Computed values

* cubic ZrV₄Mo in F-43m, neutral Mo-site vacancy, 24 atoms per supercell, pure elements as reference: revTPSS (remark: doubtful: it includes the strain energy of another functional's geometry) E_f 5.2 eV
* trigonal Mo₄S₂Se₅Te in P3m1, neutral S antisite on the Se site (site 2 of 5), 36 atoms per supercell, pure elements as reference: DFT (PBEsol) (remark: doubtful: it includes the strain energy of another functional's geometry) E_f -0.4 eV
* monoclinic GeSi₇ in C2/m, neutral Si-site vacancy (site 4 of 7), 48-atom supercell, Ge-rich conditions: r2SCAN meta-GGA (remark: doubtful: it includes the strain energy of another functional's geometry) E_f 4.1 eV
* orthorhombic Co₂HfCSi in Cmcm, neutral C self-interstitial, 30 atoms per supercell, pure elements as reference: DFT (PBEsol) E_f 2.4 eV
* monoclinic MgCdZnO₃ in P2/m, neutral O-site vacancy (next to 2 Cd and 4 Mg), 24 atoms per supercell, pure elements as reference: DFT (PBEsol) E_f 4.1 eV
* SnPtGe in F-43m, neutral Ge-on-Sn antisite, 24-atom cell, from the pure elements: DFT (PBEsol) E_f 0.2 eV
* Zn4Se3Te in Pmm2, neutral H interstitial, 32-atom cell, from the pure elements: MACE-MPA-0+D3(BJ) (machine-learned potential) E_f 0.9 eV
* triclinic Sn₄Ge₉Si₃ in P1, neutral Si self-interstitial, 32 atoms per supercell, pure elements as reference: PBEsol+SOC (remark: doubtful: it includes the strain energy of another functional's geometry) E_f 1.7 eV
* Ca3Cu2Ga9 in C2/m, neutral Ga vacancy (6-fold site), 28-atom cell, from the pure elements: PET-OMAD-S (machine-learned potential) E_f 1.2 eV
* trigonal Sc₂Zn₂O₅ in P-3m1, neutral Zn-site vacancy, 36 atoms per supercell, pure elements as reference: MACE-MPA-0 (machine-learned potential) E_f 2.5 eV
* monoclinic Zr₃Nb₂CN₄ in Cm, neutral Zr-site vacancy (site 2 of 3), 30 atoms per supercell, pure elements as reference: r2SCAN+SOC (remark: doubtful: it includes the strain energy of another functional's geometry) E_f 2.1 eV
* trigonal In₈Se₇S in P3m1, neutral S antisite on the Se site (site 5 of 7), 48 atoms per supercell, pure elements as reference: PET-OMat-S+D3(BJ) (machine-learned potential) E_f -0.2 eV